Calculated properties

[GGA-PBEsol] Zr2ZnGa3 in #166, point defect Hf_{Zr}, 1 in 8: N(E) within ~0.4 eV of E_F = 0.458 states/eV per atom
[r2SCAN+D4] La7Bi2SbN2 in #139, neutral point defect O_{i}, 24-atom cell, from the pure elements: energy of formation = -4.39 eV
[TM] CsTe2O6 in #227, neutral point defect H_{i}, 36-atom cell (remark: doubtful: the cells may differ in a second way, such as a distortion that only some of them made, so their differences needn't come from the stated change): N(E) within ~0.4 eV of E_F = 0.074 states/eV per atom
[G0W0+BSE] CoI3 in R-3, sheet, 1 layer: binding energy E_bind of the lowest momentum-direct exciton = 0.977 eV, first bright exciton energy E_X = 2.169 eV
[SOGGA] LaHfCo10 in Pmmm, neutral Co vacancy (site 2 of 5), 24-atom cell, from the pure elements (remark: doubtful: it includes the strain energy of another functional's geometry): energy of formation = 1.55 eV
[MS-PBEl] KInSbH in R3m, (11-20) surface, 13.6 Å film: conduction band minimum below the vacuum level = 2.60 eV
[SevenNet-l3i5 (machine-learned potential)] ordered Ga0.25Al0.75P0.75Sb0.25 in #8: volume per atom = 22.8 Å³/atom
[r²SCAN] rock-salt ThC in Fm-3m, (001) surface, 7.9 Å film: specific surface energy = 0.96 J m⁻²
[PET-OMAD-S (machine-learned potential)] HfTiP in #157, neutral point defect V_{Ti}, 27-atom cell, from the pure elements: energy of formation = 2.09 eV
[r²SCAN] InAl2Sb3(010) surface in #9, 13.3 Å film: conduction band minimum below the vacuum level = 3.93 eV
[r²SCAN] K3H2F in #71, point defect O_{F}, 1 in 5: net spin magnetic moment per cell = 1 μB, maximum local spin moment = 0.929 μB
[GGA-PBEsol] Ti6TaCo5(001) surface in #71, 6.3 Å film: N(E) within ~0.2 eV of E_F = 1.080 states/eV per atom, maximum local spin moment = 0.000 μB